Computed values

DFT-PBEsol gives cubic AuSnBi (P-43m, No. 215) (remark: without LO-TO splitting) a highest-frequency Γ mode without LO–TO splitting of 144 cm-1. SevenNet-0 (machine-learned potential) gives monoclinic ZnMgAsO<sub>4</sub>F (C2/c, No. 15) (remark: without LO-TO splitting) a highest-frequency Γ mode without LO–TO splitting of 837 cm-1. PET-OMAD-S (machine-learned potential) predicts that Sn5Ge6C (P3m1) (remark: without LO-TO splitting) has a highest-frequency Γ mode without LO–TO splitting of 588 cm-1. DFT-PBEsol predicts that tetragonal Nb<sub>8</sub>Mn (I4/mmm, No. 139) (remark: without LO-TO splitting) has a highest-frequency Γ mode without LO–TO splitting of 229 cm-1.